First-principles data

Task: estimate the PBEsol+D3(BJ) result for the Zn_{In} defect (next to 4 As) in In₂PAs [Pmn2₁] (1/16 substitution) (remark: doubtful: it includes the strain energy of another functional's geometry).
Answer: substitutional energy 0.48 eV

Q: What does r2SCAN give for the Fe_{B} defect in zinc-blende boron phosphide (1/27 substitution)?
A: The unit-cell parameter a is 4.553 Å, the doped-site bond distance d_avg, averaged over the 4 nearest neighbours is 2.101 Å and the lattice volume change on a per-atom basis is 1.372 %.